Simulation summary

* BaNbF6 [P-1]: DFT (r2SCAN) net magnetic moment 0.00 μB/atom
* Na2MnGeSe4 [I-4]: r2SCAN+rVV10 net magnetic moment 0.00 μB/atom
* TiVMn [Imma, no. 74]: DFT (r2SCAN) net magnetic moment 0.09 μB/atom
* YScMg2 [P4/mmm]: DFT (r2SCAN) net magnetic moment 0.06 μB/atom
* VSn4 [Im-3m, no. 229]: DFT (r2SCAN) net magnetic moment 0.00 μB/atom
* Sc5GeBi2 [Pnma, no. 62]: DFT (r2SCAN) net magnetic moment 0.21 μB/atom
* Co2P3O10 [C2/c, no. 15]: r2SCAN+U net magnetic moment 0.00 μB/atom
* ZnInMoF6 [P312, no. 149]: r2SCAN+U net magnetic moment 0.33 μB/atom
* CaMn(SeO4)2 [R-3]: r2SCAN+U net magnetic moment 0.42 μB/atom
* Rh2ZrGa [Fm-3m, no. 225]: DFT (r2SCAN) net magnetic moment 0.07 μB/atom
* Ce2AmBi3 [P-3m1, no. 164]: r2SCAN+rVV10 net magnetic moment 1.36 μB/atom
* Cs2ReClF5 [I4mm, no. 107]: DFT (r2SCAN) net magnetic moment 0.00 μB/atom
* NaCuCrS3 [P21/m, no. 11]: DFT (r2SCAN) net magnetic moment 0.39 μB/atom
* Ca2HgOsO6 [R3, no. 146]: DFT (r2SCAN) net magnetic moment 0.00 μB/atom
* Sr4Cu6F19 [I23]: DFT (r2SCAN) net magnetic moment 0.17 μB/atom
* MgZn2V3O8 [C2/m, no. 12]: r2SCAN+U net magnetic moment 0.00 μB/atom
* BeFeF5 [Pnma, no. 62]: r2SCAN+U net magnetic moment 0.00 μB/atom
* MnScCl5 [C2/c]: r2SCAN+U+rVV10 net magnetic moment 0.00 μB/atom
* Ba7In3N2 [Cmmm, no. 65]: DFT (r2SCAN) net magnetic moment 0.00 μB/atom
* Li5MnH8 [Cmmm, no. 65]: DFT (r2SCAN) net magnetic moment 0.00 μB/atom
* Sc13Mg3 [Amm2, no. 38]: DFT (r2SCAN) net magnetic moment 0.47 μB/atom
* BiRu2O6 [P-31m, no. 162]: DFT (r2SCAN) net magnetic moment 0.00 μB/atom
* Sc4AgAl [C2/m, no. 12]: DFT (r2SCAN) net magnetic moment 0.49 μB/atom
* CsCoAmS3 [Cmcm, no. 63]: r2SCAN+rVV10 net magnetic moment 0.00 μB/atom